Calculations on Ni at the Σ5 (001) twist grain boundary in fcc Cu (one solute atom per 0.64 nm²) with RPBE (remark: the same calculation in r2SCAN missed its lab check) yield an energy change on moving the solute from a substitutional site in bulk Cu to the most stable segregation site of 0.01 eV.